Computed values

HISS predicts that an O vacancy near the interface of SiO$_{2}$ on a Si$_{0.75}$Ge$_{0.25}$(001) layer strained to the Si lattice (2.0 Å into the amorphous SiO2 from interface 1, total charge 0, reaction: Si-Si + NH3 → Si-NH2 + H-Si) (remark: one path at one site in one model; an end point may not be fully relaxed; the path dips below its end; not checked against measurements) has an energy of the final state relative to the neutral site alone and NH3 in the gas of -0.13 eV. r2SCAN+rVV10 gives a regular As-As bond near the interface of Al2O3 on As-terminated In0.5Ga0.5As(001) (1.2 Å into the In0.5Ga0.5As from interface 1, the upper As-terminated (001) face of In0.5Ga0.5As against Al2O3, total charge 0, reaction: among the atoms of As-As + NH3, a step that breaks As-Al, O-Al and N-H and forms As-H) (remark: one path at one site in one model; the products have a lower arrangement; not checked against measurements) an energy of the final state relative to the neutral site alone and NH3 in the gas of -0.27 eV.